DFT results

Within PBEsol on HSE06 geometries, a regular Si-Si bond with added 2 H (charge 0; 0.6 Å into the Si from the interface; nearest its centre are Si at 1.4 Å, O at 1.5 Å and O at 1.6 Å) in a stack of SiO2 on Si(001) (model 3) (remark: atoms' shifts narrowly missed their lab check; one small model of the interface; atoms move off their sites; a lower structure may be missing) is found to have an initial-state Si 2p BE with the defect minus that without it, for one atom 3.1 Å from the defect center of -0.52 eV, an initial-state Si 2p BE with the defect minus that without it, for one atom 3.2 Å from the defect center of 0.00 eV, an initial-state Si 2p core-electron binding energy shift (ΔCEBE) induced by the defect on one atom lying 3.6 Å from its centre, the lower in value of 2 classes at that radius of 0.11 eV, a defect-induced initial-state Si 2p binding-energy shift for one atom 3.6 Å from the defect center (higher-valued of 2 site types at that distance) of 0.55 eV, an initial-state Si 2p core-electron binding energy shift (ΔCEBE) induced by the defect on one atom lying 3.9 Å from its centre, the lower in value of 2 classes at that radius of -0.04 eV and a defect-induced initial-state Si 2p binding-energy shift for one atom 3.9 Å from the defect center (higher-valued of 2 site types at that distance) of 0.17 eV.
adsorbed TiI₄ on bare Ru(0001) (intact molecule, surface coverage 0.99 nm^-2) was studied in r2SCAN+rVV10 (remark: partly dissociated, with a bond stretched by over 18%; at best metastable, as a reacted form is lower in r2SCAN+rVV10), where its shortest bond from adsorbate I to surface Ru equals 2.74 Å, its shortest bond from adsorbate Ti to surface Ru equals 2.15 Å and its maximum change in I–Ti bond length upon adsorption equals 0.576 Å.